With r2SCAN+rVV10, we obtain for tetrakis(dimethylamido)hafnium adsorbed on a full inhibitor layer of (dimethylamino)trimethylsilane (bound by SiMe3(NMe2) + H* → SiC3H9* + C2H7N; 2.5 per nm²) on amorphous HfO₂ with 6.7 OH/nm² (1.19 nm² periodic slab model) (remark: not checked against measurements; one patch of a glass that a learned potential made) an E_ads of the molecule (negative = bound) of -0.94 eV.
With r2SCAN+rVV10, we obtain for tricarbonyl(trimethylenemethane)ruthenium adsorbed on a full inhibitor layer of trimethoxy(propyl)silane (bound by Si(nPr)(OMe)3 → SiC6H15O3* + ½ H2; 1.9 per nm²) on clean (0001) facet of Ru (1.57 nm² periodic slab model) (remark: not checked against measurements) an E_ads of the molecule (negative = bound) of -0.55 eV.
Calculations on bis(tert-butylimido)bis(dimethylamido)molybdenum adsorbed on a full inhibitor layer of acetic acid (bound by AcOH → C2H3O2* + ½ H2; 7.4 per nm²) on clean (110) facet of W (1.48 nm² periodic slab model) with optB88-vdW//r2SCAN+rVV10 (remark: not checked against measurements) yield an E_ads of the molecule (negative = bound) of -0.90 eV.
With rev-vdW-DF2//r2SCAN+rVV10, we obtain for H2 adsorbed on β-Si3N4(0001) with 6.0 OH and 6.0 NH per nm², carrying the product of O-H* + MoOF4 → O-MoOF3* + HF (1.50 nm² cell) (remark: not checked against measurements; the precursor's own reaction is doubtful; the slab has a lower form) an E_ads of the molecule (negative = bound) of -0.10 eV.